Calculated properties

HSE06 predicts that the (001) surface of Ta4In (I4/m) (6.9 Å film) has a calculated band gap of 0.00 eV. r2SCAN+rVV10 gives a platinum dopant on a palladium site in Pd$_3$In$_7$ (No. 229) (sublattice concentration 1/12) a density of states within about 0.4 eV of the Fermi level of 0.212 states/eV per atom. HSE06 gives a neutral H interstitial in HfCoAs (Pnma) (24-atom cell) a density of states within about 0.4 eV of the Fermi level of 0.298 states/eV per atom. r2SCAN gives a neutral native indium interstitial in InAuNiSn (No. 156) (supercell of 36 atoms) a density of states within about 0.4 eV of the Fermi level of 0.416 states/eV per atom. HSE06 gives the (110) surface plane of Sc$_5$Co$_4$Ga (No. 123) (6.6 Å thick film) (remark: doubtful: it includes the strain energy of another functional's geometry) a surface energy of 1.65 J/m². HSEsol gives the (010) surface of TlF3 (Pnma) (10.6 Å film) an electron affinity of 7.62 eV. LDA gives the (100) surface plane of Zr$_4$Zn$_2$S (No. 12) (8.9 Å thick film) a density of states within about 0.2 eV of the Fermi level of 1.164 states/eV per atom. rev-vdW-DF2 gives Ti$_8$In$_2$C$_3$N$_3$ (No. 164) a density of states within about 0.4 eV of the Fermi level of 0.352 states/eV per atom. LDA predicts that the neutral lithium interstitial in HfZr$_2$TiO$_8$ (No. 111) (supercell of 24 atoms) has a net spin moment of the cell of 1 μB and a largest spin moment on one atom of 0.417 μB. HSE06 predicts that the (101) surface plane of Rb$_4$SSe (No. 123) (13.5 Å thick film) has an ionization potential of 3.46 eV. SevenNet-0 (machine-learned potential) gives TiVCrMn (No. 99) (remark: without LO-TO splitting) a highest zone-center phonon frequency of 252 cm⁻¹. vdW-DF3-opt2 predicts that the (110) surface plane of Zr$_2$TiNbN$_4$ (No. 99) (8.9 Å thick film) has a calculated band gap of 0.00 eV.